- InPO2 [R-3m]: LDA softest optical mode frequency at q = 0 (negative if unstable) -251.8 cm-1
- MgAuF$_4$ [P2$_1$/c]: LDA softest optical mode frequency at q = 0 (negative if unstable) -27.58 cm-1
- Zn$_5$S$_2$SeTe$_2$ [R3m], +1.5% uniaxial strain along [1-100], other dimensions held: PBEsol softest optical mode frequency at q = 0 (negative if unstable) 33.27 cm-1
- InGaS2 [P21/m], +1.6% biaxial strain in the (010) plane: MACE-MPA-0 (machine-learned potential) softest optical mode frequency at q = 0 (negative if unstable) 24.83 cm-1
- PbCl$_2$ [P2$_1$/m], +1.5% biaxial strain in the (100) plane, other dimensions held: SevenNet-l3i5 (machine-learned potential) softest optical mode frequency at q = 0 (negative if unstable) 29.31 cm-1
- SnSeS$_4$ [P2/m], at 4 GPa: r2SCAN+rVV10 softest optical mode frequency at q = 0 (negative if unstable) -49.38 cm-1
- Cd$_5$S$_4$Se [R3m], at 6 GPa: Stillinger-Weber (force field) softest optical mode frequency at q = 0 (negative if unstable) 51.45 cm-1
- GaSc3N3As [P3m1]: PET-OMAD-S (machine-learned potential) (remark: doubtful: it relaxed to a cell whose proportions differ from the given one's by over 8%) softest optical mode frequency at q = 0 (negative if unstable) -31.09 cm-1
- Lu$_2$S$_2$Te [Immm]: PBEsol softest optical mode frequency at q = 0 (negative if unstable) 34.46 cm-1
- Ca$_2$InCuP$_2$ [P$\bar{6}$m2], on the lattice of Ca2AuCuP2: HSE06 softest optical mode frequency at q = 0 (negative if unstable) -147.8 cm-1
- CdZn$_4$Se$_2$Te$_3$ [R3m], +1% uniaxial strain along [1-100]: PBEsol softest optical mode frequency at q = 0 (negative if unstable) 25.00 cm-1
- SrLaAu$_2$P$_2$ [P$\bar{3}$m1]: WC softest optical mode frequency at q = 0 (negative if unstable) 71.51 cm-1
- Ti4Ni4In2BiSb [I-4], -1.5% biaxial strain in the (001) plane, other dimensions held: HSE06 softest optical mode frequency at q = 0 (negative if unstable) 95.54 cm-1
- MgFePt$_2$ [P4/mmm], +1% biaxial strain in the (001) plane: EAM (force field) (remark: doubtful: it relaxed to a cell whose proportions differ from the given one's by over 8%) softest optical mode frequency at q = 0 (negative if unstable) 70.64 cm-1
- Cu2ZnSiS4 [Pmn21], at 10 GPa: r2SCAN softest optical mode frequency at q = 0 (negative if unstable) 57.04 cm-1, orientationally averaged electronic relative permittivity ε$_r$,∞ 6.867, polarization-averaged long-wavelength refractive index 2.620
- HfTiWSi6 [P2]: PBEsol softest optical mode frequency at q = 0 (negative if unstable) 101.8 cm-1, dimensionless electron–phonon coupling λ$_{el}$-ph 0.222, electron MFP at 300 K 15.33 nm